{"formula": "TS geometry for migration of atomic phosphorus into W(110)", "case": "1.8 P atoms/nm² coverage, between the energetically preferred surface site and the preferred site 2.15 to 4.3 Å below the surface", "xc": "rev-vdW-DF2", "remark": "the saddle leads to a state with a displaced host atom", "vibrational frequency of P in the fixed host (lower of two modes across the path) [cm⁻¹]": 417, "vibrational frequency of P in the fixed host (higher of two modes across the path) [cm⁻¹]": 659}